* the reaction Mo(N(CH3)2)4* → Mo(N(CH3)2)3* + N(CH3)2* on Si-terminated hexagonal MoSi2(10-11): rev-vdW-DF2 (remark: the saddle has no imaginary mode on a rigid slab; further bonds break past the saddle) Mo-N distance in the transition state (breaking bond) 2.98 Å, net Bader charge on the adsorbate in the transition state -0.71 e, zero-point correction to the forward barrier -0.03 eV
* α-aluminum(III) oxide, Si(Al)-V(Al) associate, minimum-energy configuration at every charge state: r²SCAN (remark: not checked against measurements) relaxation volume (charge -1, Fermi level at the valence band top) -0.7 Å³, relaxation volume (charge -1, Fermi level at the conduction band bottom) -8.7 Å³
* NbS (niobium(II) sulfide) [P-6m2], J ∥ [-12-10] on (10-10), single crystal, Fuchs-Sondheimer-type diffuse surfaces with p = 0: r2SCAN + a Boltzmann size-effect model (remark: not checked against measurements; its bulk resistivity comes from a calculation that missed its lab check) thin-film resistivity at 295 K (5 nm thick) 31.8 μΩ cm, thin-film resistivity at 295 K (10 nm thick) 27.3 μΩ cm, thin-film resistivity at 295 K (20 nm thick) 25.1 μΩ cm
* gallium zinc oxide (amorphous, 1 Ga per 1 Zn), O atom (bonded to 3 Ga and 1 Zn; to 2 Ga and 1 Zn without the defect; 3.50 Å from the defect) at an O vacancy holding two H (charge 0; as two H on metals; the missing O was bonded to 2 Ga and 2 Zn; nearest metals Ga at 1.9 Å, Zn at 2.3 Å, Zn at 2.7 Å, Zn at 3.0 Å and Ga at 3.0 Å): r²SCAN (remark: not checked against measurements; a learned potential made the glass; with the core hole its sign may differ) initial-state O 1s binding-energy shift (relative to its element's mean in the defect-free film) 0.54 eV, initial-state O 1s binding-energy shift (relative to the same atom without the defect) 0.46 eV